Calculated properties

* O₅OsSb (P2₁/c, No. 14): r2SCAN+rVV10 heat of formation -1.29 eV per atom
* Na4AlNH4 (Cmc21): r2SCAN+rVV10 heat of formation -0.54 eV per atom